Calculated properties

When Li<sub>2</sub>CrCO<sub>7</sub>P in P2<sub>1</sub>, no. 4 is calculated with r2SCAN+U, the volume is 10.7 Å³ per atom.
We ran r2SCAN+rVV10 on RaN in C2/m, no. 12 and found that its distance to the next valence band of its spin is 0.04 eV.
We ran r2SCAN+U on Ti2SnTaO8 in Cmmm and found that its field gradient Vzz (Ta) is 15.3 ×10²¹ V/m², its field gradient's asymmetry (Ta) is 0.15, its quadrupole coupling size (Ta) is 1171 MHz and its highest NQR line (Ta) is 250 MHz.
When Ba2MgAu3Bi4 in P-4m2 is calculated with r2SCAN+rVV10, the states at the Fermi level per eV per atom of its element (Ba 5d) is 0.14, the states at the Fermi level per eV per atom of its element (Au 5d) is 0.045, the states at the Fermi level per eV per atom of its element (Bi 6s) is 0.019 and the states at the Fermi level per eV per atom of its element (Bi 6p) is 0.20.